Computed values

compound; symmetry; case; theory; reduction limit against Li [V]; capacity for Li of the first step of reduction [mAh/g]
PdTiF8; Imm2; metal: Li; r²SCAN; 6.04; 58